r2SCAN+rVV10 run on Ge2InSbTe5 (R3m), on the lattice of Ge2BiSbTe5 finished: mean NN distance = 2.910 Å, average distance from the In site to its 6 nearest neighbors = 3.000 Å
PBE run on Sc4Te3Se3, sheet finished: mean NN distance = 2.731 Å, geometric thickness (center to center of the outermost atoms) = 6.795 Å, lattice parameter a = 4.017 Å, unit-cell parameter b = 6.971 Å, mean radius of the first coordination shell around the tellurium site = 2.937 Å
LDA run on rhombohedral ordered In0.5Ga1.5O3 (R3, no. 146), ε_biax = +3% in the (0001) plane, all other strains zero finished: mean NN distance = 1.981 Å, smallest first-neighbour distance of indium = 2.118 Å, largest In–ligand distance in the first coordination shell = 2.277 Å
PBE run on CoNi2TeO6 (R3), +3% biaxial strain in the (0001) plane, other dimensions held finished: mean NN distance = 2.046 Å, smallest first-neighbour distance of tellurium = 2.036 Å, largest Te–ligand distance in the first coordination shell = 2.047 Å
rev-vdW-DF2 run on GeSb2Te4 (R3m), +1.8% shear strain between [1-100] and [11-20] finished: mean NN distance = 2.983 Å, smallest first-neighbour distance of antimony = 3.002 Å, largest Sb–ligand distance in the first coordination shell = 3.214 Å
PBEsol run on Ga3As2Sb (P3m1), on the lattice of In3As2Sb finished: mean NN distance = 2.647 Å, average distance from the Ga site to its 4 nearest neighbors = 2.702 Å
PBEsol run on CdNi2Cl6, two-dimensional (2D) nanosheet finished: mean NN distance = 2.388 Å, geometric thickness (center to center of the outermost atoms) = 2.832 Å, lattice parameter a = 3.519 Å, unit-cell parameter b = 18.61 Å, average distance from the Cd site to its 6 nearest neighbors = 2.600 Å
PBE run on rhombohedral ordered LiTa0.5Nb0.5O3 (R3, no. 146), +0.75% shear, axes [11-20] and [0001] finished: mean NN distance = 1.938 Å, smallest first-neighbour distance of tantalum = 1.908 Å, largest Ta–ligand distance in the first coordination shell = 2.126 Å
PBE run on orthorhombic WTiO4 (Cmmm, no. 65), +2.4% shear, axes [100] and [010] finished: mean NN distance = 1.991 Å, smallest first-neighbour distance of oxygen = 1.969 Å, largest O–ligand distance in the first coordination shell = 2.030 Å
PBEsol run on orthorhombic ordered Hf0.5Zr0.5GeO4 (C222, no. 21), with the lattice vectors of HfZrMo2O8 finished: mean NN distance = 1.979 Å, average distance from the Ge site to its 6 nearest neighbors = 1.981 Å
PBEsol run on trigonal PbMgSeTe (P3m1, no. 156), with the lattice vectors of PbCdSeTe finished: mean NN distance = 2.787 Å, average distance from the Mg site to its 4 nearest neighbors = 2.680 Å
PBE+D3(BJ) run on rhombohedral ordered BiSbSe1.5Te1.5 (R3m, no. 160), ε_biax = +2% in the (0001) plane, all other strains zero finished: mean NN distance = 3.006 Å, smallest first-neighbour distance of bismuth = 2.907 Å, largest Bi–ligand distance in the first coordination shell = 3.089 Å